Simulation summary

* Mg<sub>3</sub>Mn<sub>2</sub>Co<sub>7</sub> (R-3m): r2SCAN compression modulus 119 GPa
* ordered HgTe<sub>0.25</sub>S<sub>0.75</sub> (R3m): r2SCAN+rVV10 compression modulus 54 GPa
* LiZnPS<sub>4</sub> (I-4): r2SCAN compression modulus 34 GPa
* RhCuGa<sub>2</sub> (Fm-3m): r2SCAN compression modulus 164 GPa
* GdTa4O12 (Pm): r2SCAN compression modulus 115 GPa
* Mg<sub>2</sub>Co<sub>3</sub>O<sub>8</sub> (P-1): r2SCAN+U compression modulus 169 GPa
* Zr<sub>6</sub>CI<sub>12</sub> (R-3): r2SCAN compression modulus 12 GPa
* Ag<sub>2</sub>Mg<sub>2</sub>TeO<sub>6</sub> (C2/m): r2SCAN compression modulus 84 GPa
* Ta2Nb3Mo2 (R-3m): r2SCAN compression modulus 207 GPa
* GeO2 (I-42d): r2SCAN compression modulus 28 GPa [experiment: GeO2 (amorphous): bulk modulus = 23.9 GPa]
* Si<sub>2</sub>Te<sub>3</sub> (P-31m): r2SCAN+rVV10 compression modulus 32 GPa
* Mn<sub>8</sub>Ge (Fmmm): r2SCAN compression modulus 81 GPa
* InGe2Bi (I-42d): r2SCAN+rVV10 compression modulus 49 GPa
* NaCu<sub>2</sub>Te<sub>2</sub> (P-3m1): LDA compression modulus 45 GPa
* WZnAl<sub>2</sub> (I4/mmm): r2SCAN compression modulus 165 GPa
* Li<sub>2</sub>Ti<sub>4</sub>O<sub>9</sub> (P-3c1): r2SCAN+rVV10 compression modulus 146 GPa
* HgZnTeSe (R3m): r2SCAN+rVV10 compression modulus 53 GPa
* Ca<sub>3</sub>MoO<sub>6</sub> (R-3): r2SCAN compression modulus 117 GPa
* tetragonal BaTiN2 (P4/nmm): r2SCAN compression modulus 111 GPa
* Ti3InO (Pm-3m): r2SCAN compression modulus 138 GPa
* Zr<sub>2</sub>CAs (P6<sub>3</sub>/mmc): r2SCAN compression modulus 169 GPa
* BaZr<sub>2</sub>O<sub>5</sub> (C2/m): r2SCAN compression modulus 126 GPa
* Zr<sub>3</sub>Cu<sub>2</sub>Tl<sub>2</sub> (Cmmm): r2SCAN compression modulus 108 GPa
* YHg<sub>3</sub> (P6<sub>3</sub>/mmc): r2SCAN compression modulus 70 GPa
* MgAg<sub>5</sub> (Cmmm): r2SCAN compression modulus 93 GPa
* SrMg<sub>3</sub>Ga (P2<sub>1</sub>/m): r2SCAN compression modulus 35 GPa
* La2Al7 (P-3m1): r2SCAN compression modulus 73 GPa
* Ga2Te3 (Cc): r2SCAN+rVV10 compression modulus 31 GPa
* Sc<sub>2</sub>TiO<sub>5</sub> (Amm2): r2SCAN compression modulus 171 GPa
* Rh<sub>3</sub>Pd<sub>2</sub> (R-3m): r2SCAN+rVV10 compression modulus 249 GPa
* Fe<sub>5</sub>Pd<sub>7</sub> (P4/mmm): r2SCAN compression modulus 180 GPa
* Ta5W2 (I4/mmm): r2SCAN compression modulus 227 GPa